DFT results

Task: estimate the r2SCAN+U shifted to the HSE06 gap result for Li$_4$CoIrO$_6$ (space group C2).
Answer: refractive index at 589 nm (at 57° from c) 2.20, refractive index at 589 nm (at 43° from c) 2.44 and refractive index at 589 nm (at 42° from a) 2.96

Q: What does r2SCAN meta-GGA give for Pd$_2$CuZn$_5$ (space group I4/mmm)?
A: The field gradient Vzz (Pd) is 1.64 ×10²¹ V/m², the field gradient's asymmetry (Pd) is 0.00, the quadrupole coupling size (Pd) is 26.2 MHz, the highest NQR line (Pd) is 7.85 MHz, the field gradient Vzz (Cu) is -2.03 ×10²¹ V/m² and the field gradient's asymmetry (Cu) is 0.00.

Q: What does r2SCAN meta-GGA give for VCrPt$_{14}$ (space group P4/mmm)?
A: The states at the Fermi level is 1.16 per eV per atom.

Task: estimate the r2SCAN meta-GGA result for CuHg(SeO$_3$)$_2$ (space group P2$_1$/c).
Answer: electron mass (along c) 24 m_e and electron mass (along b) 37 m_e

Q: What does r2SCAN meta-GGA give for Y$_2$Mg$_3$Ag$_2$ (space group C2/m)?
A: The permittivity at 633 nm (ε1) is -9.2 and the permittivity at 633 nm (ε2) is 15.

Q: What does r2SCAN meta-GGA give for the Mössbauer hyperfine parameters of 119Sn in Nb$_2$Ir$_2$SnSi (space group Pm)?
A: The mean isomer shift against CaSnO3 or SnO2 is 1.39 mm/s.

Q: What does r2SCAN+rVV10 give for K3ScSb2Se6 (space group C2/m)?
A: The mean Bader charge (K) is 0.79 e, the mean Bader charge (Sc) is 1.81 e, the mean Bader charge (Sb) is 1.09 e and the mean Bader charge (Se) is -1.06 e.

Task: estimate the r2SCAN+rVV10 result for KLiAg$_2$I$_4$ (space group I222).
Answer: volume 33.8 Å³ per atom

Task: estimate the HSE06 hybrid DFT result for BiCrGeO$_5$ (space group P-1).
Answer: calculated band gap 3.28 eV

Q: What does r2SCAN meta-GGA give for Chevrel-phase NdMo$_6$S$_8$?
A: The field gradient Vzz (Mo) is -3.38 ×10²¹ V/m², the field gradient's asymmetry (Mo) is 0.87, the quadrupole coupling size (Mo) is 1.80 MHz and the highest NQR line (Mo) is 0.485 MHz.

Q: What does r2SCAN meta-GGA give for Ba3SrMo4O16 (space group P1)?
A: The distance to the next valence band is 0.00 eV.

Task: estimate the r2SCAN meta-GGA result for Fe$_8$Pt (space group I4/mmm).
Answer: magnetisation 2.37 T and spin polarisation at Fermi level -42 %

Q: What does r2SCAN meta-GGA give for Ag5Ga2Sn2 (space group P-1)?
A: The absorption of a small sphere in water (400 to 700 nm) is 11 μm²/μm³ and the absorption of a small sphere in water (700 to 1350 nm) is 3.2 μm²/μm³.

Task: estimate the r2SCAN meta-GGA result for Ba$_2$Mg$_7$F$_{18}$ (space group P-1).
Answer: electron mass (at 12° from [11−1]) 0.51 m_e and electron mass (across that direction) 0.52 m_e

Task: estimate the r2SCAN meta-GGA result for LaAmS3 (space group Pnma).
Answer: calculated band gap with spin-orbit coupling 0.00 eV

Task: estimate the r2SCAN+rVV10 result for Ga$_2$AmCl$_8$ (space group P2/c).
Answer: calculated least direct gap 0.73 eV and calculated band gap with spin-orbit coupling 0.21 eV